According to r2SCAN+SOC, the (110) surface of MnP-type PtGe (Pnma) (9.4 Å film) (remark: doubtful: it includes the strain energy of another functional's geometry) has a surface energy γ of 1.32 J/m².
According to rev-vdW-DF2, a (11-20) slab of hexagonal LiBa2AgP2 (P-6m2) (4.4 Å thin film) has an E_vac − E_VBM of 2.85 eV.
According to rVV10, monoclinic Ca3Ni2Sn4 (C2/m) has an average DOS within approximately ±0.4 eV of the Fermi level of 0.553 states/eV per atom.
At the HSE06 hybrid DFT level, Sb replacing Nb in cubic Laves phase NbCo2 (site fraction 1/8) shows an average DOS within approximately ±0.4 eV of the Fermi level of 0.767 states/eV per atom.
According to r2SCAN+D3(BJ)-ATM, orthorhombic VCu7Ru (Imm2) has an average DOS within approximately ±0.4 eV of the Fermi level of 0.492 states/eV per atom.
According to DFT (PBEsol), Y replacing La in rhombohedral La2FeSnO6 (R-3) (site fraction 1/6) (remark: not the ground state) has an energy of substitution of 0.15 eV.
According to DFT-LDA, the (100) surface of U2Ni2Sn (P4/mbm) (6.7 Å film) has a net magnetization of 0.35 μB/atom.
At the vdW-DF3-opt2 level, a sheet of TiP2O6F2 (P-3) (2 layers) shows a computed VBM–CBM gap of 3.24 eV.
At the HSE06 hybrid DFT level, a (10-10) slab of rhombohedral LiSnS2 (R-3m) (5.4 Å thin film) (remark: doubtful: it includes the strain energy of another functional's geometry) shows a surface energy γ of 0.28 J/m².
According to r2SCAN meta-GGA, neutral antisite Cu on the Mg sublattice in cubic MgLaCuZn (F-43m) (32 atoms/cell) has an average DOS within approximately ±0.4 eV of the Fermi level of 0.546 states/eV per atom.
According to TM, Zn2Pt16Si9 (P1) (close pair) (remark: doubtful: it includes the strain energy of another functional's geometry) has a defect pairing energy (negative when pairing is favourable) of 0.072 eV.
According to DFT (PBEsol), MgZnSe2 (Pmc21) has a K_0 of 55 GPa.
According to MS1, a neutral Ni vacancy in NbNiSn (F-43m) (24-atom cell) has an average DOS within approximately ±0.4 eV of the Fermi level of 0.653 states/eV per atom.
At the MACE-MPA-0 (machine-learned potential) level, orthorhombic Fe2Co3Ni3B4 (Amm2) shows a K_0 of 241 GPa.
According to GAM, hexagonal Sc4GeN3 (P6_3/mmc) has an average DOS within approximately ±0.4 eV of the Fermi level of 0.192 states/eV per atom.
According to r2SCAN meta-GGA, La2Y2BiSb (Imma) has a calculated density of 6.780 g/cm³, an average nearest-neighbor distance ⟨d_NN⟩ of 3.318 Å, a cell parameter a of 6.572 Å, a lattice constant b of 6.573 Å, a length of lattice vector c of 17.83 Å and a mean bond length at the Bi site for 9-fold coordination of 3.360 Å.
According to r2SCAN+SOC, the (001) surface of YRu4Sn6 (I-42m) (9.8 Å film) has a work function of 4.79 eV.
According to DFT (PBEsol), a (11-20) slab of trigonal TiNb2Ru3 (P-3m1) (6.6 Å thin film) has a work function of 4.60 eV.
According to WC, tetragonal lithium lutetium fluoride (remark: doubtful) has a directionally averaged hole effective mass (harmonic mean) of 7.518 mₑ.
According to PET-OMat-S (machine-learned potential), Pd replacing Rh in tetragonal Zr2NbRh (P4/mmm) (site fraction 1/8) has an energy of substitution of 0.21 eV.
According to HSE12, Cd replacing Cu in orthorhombic PdCuSn4 (Fmmm) (site fraction 1/4) has an average DOS within approximately ±0.4 eV of the Fermi level of 0.328 states/eV per atom.
According to vdW-DF3-opt2, Ta substituting for Nb in NbSn5 (Pmma) (1 in 4) (remark: doubtful: it includes the strain energy of another functional's geometry) has an energy of substitution of 0.48 eV.
At the MACE-MPA-0 (machine-learned potential) level, tetragonal Sr4Au2O (I4/mmm) shows a G_H of 16.76 GPa, a modulus of elasticity (Hill average) of 43.34 GPa, an elastic stiffness coefficient c11 of 61.94 GPa, an elastic stiffness coefficient c12 of 21.37 GPa, an elastic stiffness coefficient c13 of 25.51 GPa and an elastic stiffness coefficient c33 of 46.33 GPa.
At the r2SCAN+rVV10+SOC level, tetragonal PtPd9Au2 (P4/mmm) shows an average DOS within approximately ±0.4 eV of the Fermi level of 1.382 states/eV per atom.